* Mg2Pd3P2 (C2/m): r2SCAN meta-GGA imaginary dielectric function ε_2 (interband only) at 0.5 eV 42, imaginary dielectric function ε_2 (interband only) at 0.75 eV 40, imaginary dielectric function ε_2 (interband only) at 1 eV 30, imaginary dielectric function ε_2 (interband only) at 1.25 eV 20, imaginary dielectric function ε_2 (interband only) at 1.5 eV 18, imaginary dielectric function ε_2 (interband only) at 2 eV 14
* GaI6Na2Sc (No. 146): r²SCAN+rVV10 cell volume per atom 37 Å^3/atom